DFT results

With r²SCAN+rVV10, we obtain for Ni/GaAs(110) (single adatom, bare surface) (remark: this method missed its lab check on metal adatoms; one such structure, met by chance) an E_ads (free-atom reference) after it has entered or rearranged the surface of -3.718 eV.
Calculations on one adsorbed iron atom on a dimerized Si(100)-(2×1) surface whose dimer atoms each carry a single hydrogen atom with r²SCAN+rVV10 (remark: this method missed its lab check on metal adatoms; one such structure, met by chance) yield an E_ads (free-atom reference) after it has entered or rearranged the surface of -3.214 eV.
Calculations on a single platinum atom supported on bare m-ZrO2(-111) with r²SCAN+rVV10 (remark: this method missed its lab check on metal adatoms; one such structure, met by chance) yield an E_ads (free-atom reference) after it has entered or rearranged the surface of -3.939 eV.
With r²SCAN+rVV10, we obtain for a single Al adatom at an Sb-substituted A-type step of Al(111), with every second edge atom replaced by Sb (remark: this method missed its lab check on metal adatoms; the added element's arrangement is assumed; one such structure, met by chance) an E_ads (free-atom reference) after it has entered or rearranged the surface of -4.118 eV.
With PBEsol, we obtain for a single Mo adatom at a close-packed step of Pd(100) (remark: the same calculation in r2SCAN+rVV10 missed its lab check on metal adatoms; one such structure, met by chance) an E_ads (free-atom reference) after it has entered or rearranged the surface of -7.504 eV.